Simulation summary

According to r2SCAN meta-GGA, orthorhombic ordered Ge0.75Si0.25O2 (Cmmm) (+1.5% (001) biaxial strain, out-of-plane dimension fixed) has an average electron effective mass of 0.29 m₀.
At the PET-OMat-S (machine-learned potential) level, Pd4GeSi3 (R3) (remark: without LO-TO splitting) shows a top zone-centre optical mode of 256 cm⁻¹.